r²SCAN gives an O atom (bonded to 2 In and 1 Ga; 3.93 Å from the defect) at an O vacancy holding one H (charge -1; as H on metal; the missing O was bonded to 1 Ga and 2 Zn; nearest metals Zn at 1.9 Å, Ga at 2.0 Å, Zn at 2.1 Å, Ga at 2.6 Å and Zn at 2.9 Å) in non-crystalline InGaZnO$_{4}$ (remark: such values missed their lab check; a learned potential made the glass; metals trap two of the electrons, and in HSE06 such forms are almost never as stable as charge +1; includes a lasting rearrangement of the glass) a nuclear quadrupole coupling constant C_Q of ¹⁷O of 5.68 MHz and an EFG asymmetry parameter η of 0.48.